Calculations on the band of the bend of OH bonded to Si and Zr (mixed with the Si-O stretch of OH bonded to Si; one mode per cell) at the reacting site after the step Zr-O-H* + Hf(NMe2)4 → Zr-O-Hf(NMe2)3* + HNMe2 (earlier: ZrCl4 binds at O-H and loses Cl as HCl, then H2O replaces the grafted group's Cl with OH, releasing HCl (three times)) on hydroxylated α-cristobalite SiO2(101) (single silanols, 4.9 OH/nm²) (computational cell 1.6 nm² in area) with rev-vdW-DF2 (remark: not checked against measurements; the product may have lower forms) yield an infrared intensity (per cell, field normal to the surface) of 7.9 km/mol.
With r²SCAN+rVV10, we obtain for the band of the umbrella of CH3 bonded to Si (9 modes per cell) on CH3-modified Si(111) with one Si–CH3 bond at every surface Si atom (computational cell 1.2 nm² in area) (remark: not checked against measurements) an infrared intensity (per cell, field normal to the surface) of 48 km/mol.
With r²SCAN+rVV10, we obtain for the band of the O-H stretch of weakly hydrogen-bonded OH bonded to two Al and Hf (2 modes per cell) at the reacting site before the step O-H* + (O)2HfCl2* → (O)3HfCl* + HCl (earlier: HfCl4 binds at O-H and loses Cl as HCl, then the grafted group loses Cl as HCl to another O-H) on (0001)-oriented α-Al2O3 with a hydroxylated surface (15.3 bridging OH sites/nm²) (computational cell 1.4 nm² in area) (remark: not checked against measurements) an infrared intensity (per cell, field normal to the surface) of 45 km/mol.
Calculations on the band of the rock of BH2 bonded to two Ge (mixed with the bend of GeH bonded to B and two Ge; one mode per cell) at the reacting site after the step BH3(g) → BH2* + H* (at the two atoms of one dimer (bare Ge and bare Ge)) on clean (2 × 1) Ge(001) surface (computational cell 2.6 nm² in area) with GGA-PBEsol (remark: not checked against measurements; other bonds also changed, which the equation doesn't show; the product may have lower forms; rough, from few k-points) yield an infrared intensity (per cell, summed over both in-plane directions) of 1300 km/mol.
With r²SCAN+rVV10, we obtain for the band of the antisymmetric stretch of H bonded to Mo and Si (mixed with the symmetric stretch of H bonded to Mo and Si; one mode per cell) at the reacting site after the step SiH3* → SiH2* + H* (earlier: SiH4 dissociates at its bond to H) on bare Mo(110) (1.1 nm² cell) (remark: not checked against measurements; the product may have lower forms) an infrared intensity (per cell, field normal to the surface) of 1.0 km/mol.
Calculations on the band of the C-N stretch of N bonded to C and Mo (mixed with the rock of CH3 bonded to C; skeletal bend at C bonded to three C and N; the lower in wavenumber of 2 such; one mode per cell) at the reacting site after the step N-H* + Mo(NtBu)2(NMe2)2 → N-Mo(NtBu)2(NMe2)* + HNMe2 on β-Si3N4(0001) with 6.0 NH2 and 6.0 NH per nm² (1.5 nm² cell) with GGA-PBEsol (remark: not checked against measurements; the product may have lower forms; rough, from few k-points) yield an infrared intensity (per cell, summed over both in-plane directions) of 260 km/mol.
With r²SCAN+rVV10, we obtain for the band of the Hf-O stretch of OH bonded to two Hf (the lower in wavenumber of 2 such; one mode per cell) at the reacting site after the step O-HfCl3* + H2O → O-HfCl2(OH)* + HCl (earlier: HfCl4 binds at O-H and loses Cl as HCl) on hydroxylated (-111) face of monoclinic-phase HfO2 with singly coordinated OH at 2.3 nm⁻² and bridging OH at 2.3 nm⁻² (computational cell 1.3 nm² in area) (remark: not checked against measurements; the product may have lower forms; less sure, as it couples to atoms that were held) an infrared intensity (per cell, field normal to the surface) of 15 km/mol.
Calculations on the band of the torsion of CH3 bonded to N (the higher in wavenumber of 2 such; 6 modes per cell) at the reacting site after the step Ta(NMe2)5 → Ta(NMe2)4* + NMe2* on bare ruthenium (0001) substrate (computational cell 1.0 nm² in area) with GGA-PBEsol (remark: not checked against measurements; another conformer than in r2SCAN+rVV10; the product may have lower forms) yield an infrared intensity (per cell, field normal to the surface) of 1.9 km/mol.
Calculations on the band of the bend of NH bonded to three Ta (mixed with the symmetric Ta-N stretch of NH bonded to three Ta; the 2nd highest in wavenumber of 3 such; 10 modes per cell) on θ-TaN(0001), with a full layer of NH in the places of the next N (computational cell 0.9 nm² in area) with rev-vdW-DF2 (remark: not checked against measurements; an idealized termination) yield an infrared intensity (per cell, field normal to the surface) of 0.0 km/mol.
With GGA-PBEsol, we obtain for the band of the Si-O stretch of OH bonded to Si (mixed with the Si-O stretch of O bonded to Ga and Si; one mode per cell) at the reacting site after the step O-Si(SiCl3)Cl2* + H2O → O-Si(SiCl3)Cl(OH)* + HCl (earlier: Si2Cl6 binds at O-H and loses Cl as HCl; SiCl3 = trichlorosilyl) on a-InGaZnO4 surface at a coverage of 6.9 OH/nm² (computational cell 1.2 nm² in area) (remark: not checked against measurements; one small patch, and a learned potential made the glass; another conformer than in r2SCAN+rVV10; the product may have lower forms) an infrared intensity (per cell, field normal to the surface) of 12 km/mol.
Calculations on the band of the rock of CH3 bonded to N (the higher in wavenumber of 2 such; 4 modes per cell) at the reacting site after the step Hf(NMe2)4 → Hf(NMe2)3* + NMe2* on bare AlN(10-10) (computational cell 0.9 nm² in area) with HSE06-D3(BJ) (remark: not checked against measurements; this method's intensities are noisy here, and weak ones by twofold or more; the product may have lower forms) yield an infrared intensity (per cell, field normal to the surface) of 42 km/mol.
Calculations on the band of the antisymmetric Ga-F stretch of F bonded to two Ga (4 modes per cell) on fluorinated β-Ga2O3(010), with 2.9 terminal F and 8.7 bridging F per nm² (1.4 nm² cell) with r²SCAN+rVV10 (remark: not checked against measurements; noisy force constants) yield an infrared intensity (per cell, field normal to the surface) of 63 km/mol.
Calculations on the band of the rock of CH3 bonded to N (the 3rd highest in wavenumber of 4 such; 2 modes per cell) at the reacting site after the step SiMe3(NMe2) → SiMe3* + NMe2* on bare aluminum (111) substrate (computational cell 1.1 nm² in area) with rev-vdW-DF2 (remark: not checked against measurements; the product may have lower forms) yield an infrared intensity (per cell, field normal to the surface) of 0.0 km/mol.
Calculations on the band of the antisymmetric C-H stretch of CH3 bonded to N (the lower in wavenumber of 2 such; 6 modes per cell) at the reacting site after the step C-H* + Hf(NMe2)4 → C-Hf(NMe2)3* + HNMe2 on diamond(111) with each topmost C atom bonded to one H atom (computational cell 0.9 nm² in area) with GGA-PBEsol (remark: not checked against measurements; the product may have lower forms) yield an infrared intensity (per cell, field normal to the surface) of 100 km/mol.
With r²SCAN+rVV10, we obtain for the band of the skeletal bend at C bonded to three C (mixed with the skeletal bend at CH bonded to two C and Ir; skeletal bend at CH bonded to two C and Pt; one mode per cell) at the reacting site after the step Pt(MeCp)Me3 → Pt(MeCp)Me2* + Me* on bare iridium (111) substrate (computational cell 1.0 nm² in area) (remark: not checked against measurements; other bonds also changed, which the equation doesn't show; the product may have lower forms) an infrared intensity (per cell, field normal to the surface) of 0.6 km/mol.
Calculations on the band of the O-H stretch of hydrogen-bonded OH bonded to two Zr (one mode per cell) at the reacting site before the step O-H* + O-HfCl3* → (O)2HfCl2* + HCl (earlier: HfCl4 binds at O-H and loses Cl as HCl) on hydroxylated monoclinic ZrO2(-111), with 4.5 bridging OH per nm² (1.3 nm² cell) with GGA-PBEsol (remark: not checked against measurements; rough, from few k-points) yield an infrared intensity (per cell, summed over both in-plane directions) of 700 km/mol.